Calculated properties

Calculations on dimethylbis(methylcyclopentadienyl)hafnium adsorbed on a full inhibitor layer of butanethiol (bound by BuSH + OH* → C4H9S* + H2O; 3.3 per nm²) on amorphous HfO2 with 6.7 OH/nm² (cell footprint 1.19 nm²) with rev-vdW-DF2//r2SCAN+rVV10 (remark: not checked against measurements; one patch of a glass that a learned potential made) yield a molecular adsorption energy (negative if bound) of -0.73 eV. With ωB97M-V//ωB97X-D3(BJ), we obtain for gaseous Zn(NCO)2 (name: bis(isocyanato)zinc) (remark: not checked against measurements) a vertical ionization energy of 10.94 eV, an adiabatic ionization energy of 10.83 eV, a vertical electron affinity of 0.08 eV, an adiabatic electron affinity of 1.27 eV and an anion vertical detachment energy of 2.64 eV. With optB88-vdW//rev-vdW-DF2, we obtain for the surface reaction CO2_ads → CO_ads + O_ads on Ru(10-15) with 8.9 × 10¹⁴ cm⁻² of preadsorbed O (1.35 nm² of surface per periodic cell) (remark: not checked against measurements; the layer rearranges into a higher form than its reference, and a lower one may exist; the search may have missed a lower arrangement of the layer) a reaction energy (each species adsorbed separately) of 0.26 eV. Calculations on interstitial Ni at the threading screw (c-type) dislocation in GaN (P63mc) (Burgers vector [0001], line along [0001], lowest core structure found, one defect per 10.4 Å of line) with dielectric-dependent r2SCAN hybrid on r2SCAN geometries (remark: the same calculation in r2SCAN missed its lab check in Si) yield a binding energy to the dislocation (positive if they attract, charge +1) of 3.64 eV. Calculations on single Re atom on free-standing ML 1T-SnS2 with a top-bottom S vacancy pair at the shortest possible separation with r2SCAN+rVV10 (remark: this method missed its lab check) yield an energy relative to bulk Re (at its deepest site) of 1.57 eV and an energy relative to an adatom on the pristine sheet (at its deepest site) of -1.67 eV. With HISS + transition-state theory with a kT/h prefactor, we obtain for oxygen vacancy near the a-Al2O3/a-In3GaZn2O8 interface (0.6 Å into the amorphous In3GaZn2O8 from interface 2, total charge +2, reaction: H in the O vacancy + H on a nearby anion → the vacancy + H2) (remark: one path at one site in one model; the reactants have a lower arrangement; not checked against measurements) a log10 of the zero-point-corrected forward rate per second (at 125 °C) of -2.3 and a log10 of the zero-point-corrected forward rate per second (at 400 °C) of 4.1. With r²SCAN, we obtain for an In atom (bonded to 6 O; 3.47 Å from the defect) at an O vacancy holding one H (charge +1; as H on metal; the missing O was bonded to 1 Ga and 2 Zn; nearest metals Ga at 1.9 Å, Zn at 2.1 Å, Zn at 2.2 Å, Zn at 3.0 Å and Ga at 3.0 Å) in amorphous InGaZnO4 of low density (5.24 g/cm³) (remark: such values missed their lab check, which had only other elements; a learned potential made the glass; includes a lasting rearrangement of the glass) a quadrupole coupling C_Q of ¹¹⁵In of 300 MHz and a field-gradient asymmetry η of 0.62. With rev-vdW-DF2, we obtain for SiHI2 on Si-terminated CoSi2(111) with 16.1 preadsorbed Si atoms per nm² (1.12 nm² of surface per periodic cell) (remark: this method missed its lab check on clean surfaces) a formation energy (against HI(g), SiH4(g) and H2(g)) of -2.33 eV. Calculations on CuH (P63mc) with rev-vdW-DF2 (remark: not checked against measurements) yield a harmonic enthalpy of formation at 298 K (from solid Cu and H2 gas at 1 bar) of 0.153 eV/atom. With rev-vdW-DF2, we obtain for Rh(211): BHOC(CH3)(CHC(CH3)(O))* -> BOC(CH3)(CHC(CH3)(O))* + H* (remark: not checked against measurements; a bond is so stretched that an adsorbate may be little more than its pieces) a reaction energy (each species adsorbed separately) of -0.85 eV. With binary-encounter-Bethe (BEB) theory on Hartree-Fock orbitals with an ωB97M-V threshold, we obtain for gaseous Zr(NEtMe)2 (name: bis(ethylmethylamido)zirconium) (remark: not checked against measurements; Hartree-Fock's electronic state may differ from DFT's; a ground state's spin is unsure; spin-contaminated) a peak total electron-impact ionization cross section of 26.2 Å² and an electron energy at the peak of the ionization cross section of 72 eV. Calculations on Ti diffusion along the Σ9 (114)[1-10] symmetric tilt grain boundary in bcc W with PBEsol (remark: the same calculation in r2SCAN missed its lab check) yield an energy of the substitutional Ti above the most stable state of Ti there of 0.00 eV, an energy of the pair of substitutional Ti and a vacancy on W sites above the most stable state of Ti there of 2.03 eV and an energy of the Ti interstitial or interstitialcy above the most stable state of Ti there of 1.58 eV. With r2SCAN with HSE06 band edges, we obtain for interstitial Mo in Dy2O3 (Ia-3) (in the growth that favours it most, with chemical potentials relative to the elements of 0 eV for Mo) (remark: a lower state may be missing; the guest's 4f shell is frozen; not checked against measurements) a formation energy with Fermi level at valence band top (charge +2) of -2.06 eV, a formation energy with Fermi level at valence band top (charge +1) of 1.10 eV and a formation energy with Fermi level at valence band top (charge 0) of 5.28 eV. With ωB97X-D3(BJ), we obtain for the transition state of the gas-phase reaction CoCp(CO)2 + Si(OH)(NH2)3 → Co(OSi(NH2)3)(CO)2 + CpH (triplet path; second reactant: a molecular model of a silanol on nitride; surface modeled: silicon nitride) (remark: another of the model's groups binds in the highest saddle, which may lie too low) a Co-C distance (breaking bond) of 2.46 Å, a Co-C Mayer bond order (breaking bond) of 0.45, a H-O distance (breaking bond) of 1.29 Å, a H-O Mayer bond order (breaking bond) of 0.33, a Co-O distance (forming bond) of 2.10 Å and a Co-O Mayer bond order (forming bond) of 0.35. Calculations on a surface Ti atom (bonded to H and 8 Si, and to C and Al of the adsorbate; 0.1 Å above the adsorbate-free surface's top heavy atom) beside intact adsorbed AlMe3 on clean (001) face of TiSi2 in the C54 structure (surface coverage 0.64 nm⁻²) with r2SCAN ΔSCF on r2SCAN+rVV10 geometries (remark: its lab check passed, but had no case like this; the thin slab distorts; the surface is metastable, as it has a lower form; its calibration, in a metal, may not carry over; a bond of the surface opens) yield a core-level Ti 2p3/2 binding energy (from the Fermi level, calibrated to one measured line) of 454.06 eV. Calculations on Pca2₁ ZrO2 with 6.25% La on cation sites, compensated by vacancies on 1.56% of O sites ((001) film, in-plane biaxial strain +2%, a single quasi-random Zr30La2O63 configuration) with r2SCAN+rVV10 yield a mean Bader charge of La of 2.15 e, a mean Bader charge of Zr of 2.68 e and a mean Bader charge of O of -1.35 e. Calculations on rutile TiO2 with 2 Ga for Ti and 1 O vacancy in 8 formula units (lowest arrangement found, (001) film at -2% biaxial strain, space group Cm, the ideal rutile cell's axes a ≤ b) with r2SCAN+rVV10 (remark: not checked against measurements; functionals disagree on whether it's polar; undoped rutile TiO2 comes out much too soft; includes local shifts around the defects) yield a mean polar displacement of Ti along a of 0.060 Å, a mean polar displacement of Ti along b of 0.060 Å, a mean polar displacement of Ti along c of 0.066 Å and an ionic polarization from formal charges of 12.3 μC/cm². Calculations on formation of cyclo[CH2CH2CH2CH2CH]* and H* from cyclo[CH2CH2CH2CH2CH2]* on the Mo(111) facet with optB88-vdW//rev-vdW-DF2 (remark: not checked against measurements) yield a reaction energy (each species adsorbed separately) of -0.27 eV. With optB88-vdW//rev-vdW-DF2, we obtain for the reaction Rh(acac)(CO)2* + H* → Rh(CO)2* + Hacac* on Al/Rh-terminated RhAl(110) (Hacac: acetylacetone (enol), acac: acetylacetonate) (remark: the same calculation in rev-vdW-DF2 missed its lab check; the saddle is only one stage's, and another may be higher; DFT didn't follow the whole path) an activation barrier from the separately adsorbed reactants of 1.18 eV. With r2SCAN-D4//PBE0-D3(BJ), we obtain for the gas-phase reaction YCp3(PMe3) → YCp3 + PMe3 (remark: not checked against measurements) a bond dissociation enthalpy at 298 K of 87.9 kJ/mol. With rev-vdW-DF2, we obtain for outward migration of fluorine at the aluminum-terminated θ-CuAl2(001) surface (5.5 F/nm² adlayer (4 per cell), initial state: weakest-bound atom at its most stable site up to 2.15 Å deep, final state: at its most stable surface site, others adsorbed throughout) (remark: not checked against measurements; only for the fall into a nearer minimum, so the whole way out may be far slower; the saddle leads to a state with another adatom moved) a rate prefactor (300 °C) of 7.8e+12 s⁻¹. Calculations on the reaction O-H* + O-AlMe(OiPr)* → (O)2Al(OiPr)* + CH4 (later ligand exchange; following O-H* + AlMe2(OiPr) → O-AlMe(OiPr)* + CH4; the grafted Al is bonded to one O and one OH of the surface) on α-Al2O3(0001), hydroxylated, 15.3 bridging OH groups/nm² (cell cross-section 1.37 nm² parallel to the surface) with transition-state theory on r2SCAN+rVV10 (remark: this method missed its lab check on barriers) yield a log10 of the rate constant of crossing the barrier in s⁻¹ (100 °C) of 1.1, a log10 of the rate constant of crossing the barrier in s⁻¹ (200 °C) of 3.6, a log10 of the rate constant of crossing the barrier in s⁻¹ (300 °C) of 5.2 and a log10 of the rate constant of crossing the barrier in s⁻¹ (400 °C) of 6.4. Calculations on cleavage of hydrogen from surface-bound SiH3OH, with SiH2OH and H both staying adsorbed, on Mo5Si3(110) terminated by silicon with optB88-vdW//rev-vdW-DF2 (remark: not checked against measurements) yield a reaction energy (each species adsorbed separately) of -0.72 eV. Calculations on an isolated neutral Se–In atom pair (projectile: In, target: Se at rest, energy: lab frame, scattering: classical, potential: repulsive part, state: lowest found) with scalar-relativistic r2SCAN (remark: not checked against measurements) yield a nuclear stopping cross section (at 245 eV) of 552 eV Å², a nuclear stopping cross section (at 736 eV) of 1070 eV Å², a nuclear stopping cross section (at 2454 eV) of 2000 eV Å² and a nuclear stopping cross section (at 7362 eV) of 3130 eV Å².